Computed values

We ran r²SCAN+U on ZnMnF4 (space group P21/c) and found that its formation energy is -2.8 eV per atom.